DFT results

compound & symmetry & system & method & remark & result \\
\hline
Hf$_2$Ge & I4/mcm & substitutional titanium on the hafnium site, sublattice concentration 1/16 & MS2 & - & electronic DOS in a window of about ±0.4 eV centered on the Fermi energy 0.453 states/eV per atom \\
GeSi$_5$C$_6$ & Cm & substitutional aluminum on the silicon site (site 4 of 5), 10% Al-doped & HISS & - & electronic DOS in a window of about ±0.4 eV centered on the Fermi energy 0.029 states/eV per atom \\
Ti$_3$Pd$_3$SiGe$_2$ & P$\bar{6}$2m & - & mBEEF & - & electronic DOS in a window of about ±0.4 eV centered on the Fermi energy 0.567 states/eV per atom; mixing enthalpy with respect to P$\bar{6}$2m TiPdGe and P$\bar{6}$2m TiPdSi -8.59 meV/atom \\
Hf2Fe2Cu & C2/c & - & HSE & - & electronic DOS in a window of about ±0.4 eV centered on the Fermi energy 0.477 states/eV per atom \\
NbRuCo$_4$ & F$\bar{4}$3m & substitutional iridium on the cobalt site, sublattice concentration 1/16 & r²SCAN & - & electronic DOS in a window of about ±0.4 eV centered on the Fermi energy 0.921 states/eV per atom; near-E$_F$ spin polarization -49.73 %; net magnetic moment of the simulation cell (spin only) 29.57 μB; maximum local spin moment 1.934 μB \\
Pd6CuIn & P4/mmm & - & r²SCAN+rVV10 & - & electronic DOS in a window of about ±0.4 eV centered on the Fermi energy 0.821 states/eV per atom \\
Ti$_5$Si$_2$Bi & Fmmm & substitutional arsenic on the silicon site, sublattice concentration 1/8 & r²SCAN & - & electronic DOS in a window of about ±0.4 eV centered on the Fermi energy 0.913 states/eV per atom \\
PtCu$_6$ & R$\bar{3}$m & - & HSE & - & electronic DOS in a window of about ±0.4 eV centered on the Fermi energy 0.227 states/eV per atom \\
Ti4As3 & I-43d & neutral As vacancy, 28-atom cell & GGA-PBEsol & - & electronic DOS in a window of about ±0.4 eV centered on the Fermi energy 0.742 states/eV per atom \\
Mg14NbGa & P-6m2 & neutral O interstitial, 32-atom cell & GGA-PBEsol & - & electronic DOS in a window of about ±0.4 eV centered on the Fermi energy 0.443 states/eV per atom \\
NiCu$_{15}$ & P$\bar{6}$m2 & neutral oxygen interstitial, 48 atoms/cell & SOGGA11 & - & electronic DOS in a window of about ±0.4 eV centered on the Fermi energy 0.366 states/eV per atom \\
Co7Ge3Si & P3m1 & - & r²SCAN & doubtful: the run may have ended in a false, metastable or unconverged electronic or spin state & electronic DOS in a window of about ±0.4 eV centered on the Fermi energy 0.782 states/eV per atom; near-E$_F$ spin polarization -43.40 % \\